Zr₃TiVN₅ [Imm2, No. 44] / PBEsol (remark: not the ground state) / magnetic moment: 0.11 μB per atom
Mo2Co5Rh [Amm2] / HSE06 / magnetic moment: 0.81 μB per atom
CaVO₃, (100)-oriented film, t ≈ 8 Å, outermost O atoms replaced with Se / HSE06 / magnetic moment: 0.20 μB per atom
MnGaIn [Amm2, No. 38] / PBEsol / magnetic moment: 0.56 μB per atom
dittmarite-type KH₂NiPO₅, (100) surface, film 5.5 angstroms in thickness / HISS / magnetic moment: 0.20 μB per atom
Zr₃Mn₂Zn [P4/mmm, No. 123], (110) surface, film 9.0 angstroms in thickness / LDA / magnetic moment: 0.29 μB per atom
MgMnBi2S4Br2 [C2/m], (110) surface, 11.1 Å film / r2SCAN+rVV10 (remark: not the ground state) / magnetic moment: 0.50 μB per atom
MgOsO₄, (010)-oriented film, film thickness ca. 13 Å, Miller indices {110} in the underlying tetragonal lattice, Se substitution at the outermost O positions / TASK / magnetic moment: 0.15 μB per atom
Mn₄GaC₂As [P6̄m2, No. 187], (112̄0) surface, film 5.8 angstroms in thickness / PBEsol / magnetic moment: 0.98 μB per atom
TlMnSbI6 [P312] / HSE06 / magnetic moment: 0.56 μB per atom
U₃Pd₂PtIn₃ [P6̄, No. 174] / r²SCAN / magnetic moment: 0.87 μB per atom
CrAs₂ [Cmc2₁, No. 36], (010) surface, film 5.7 angstroms in thickness / r²SCAN / magnetic moment: 1.00 μB per atom